niobium disilicide (space group P6222), diffusion of interstitial Pt by DFT (r2SCAN) → magnetic moment of Pt (at the transition state) 0 μB, relaxation volume (at the transition state) 22.3 Å³, shortest Pt-Si distance (at the transition state) 2.23 Å, shortest Pt-Nb distance (at the transition state) 2.62 Å